crystal  case  theory  remark  isotropic ⁹¹Zr hyperfine coupling a [MHz]
monoclinic zirconium dioxide  strontium–chlorine defect pair (Sr_{Zr}–Cl_{O}), charge -2, spin 1/2, on the O site with 3 Zr at a mean 2.09 Å, about C1 symmetry, nucleus: Zr with 6 O at 2.03 to 2.30 Å and 1 Cl at 2.49 Å, with the most spin  PBEsol on HSE06 geometries  hardly checked against measurements for such a metal; much of the isotropic part may be the PAW potential's error; the isotropic part is numerically unsure by about 3 MHz; the orbital term is left out, and may be large; the isotropic part lacks core polarization  31.1